Calculated properties

According to r2SCAN, diffusion of the pair of substitutional S and a vacancy on Ni sites along the Σ5 (210)[001] symmetric tilt grain boundary in CsCl-type NiAl (remark: not checked against measurements) has a point-defect segregation energy from bulk NiAl (negative if exothermic) of -1.78 eV.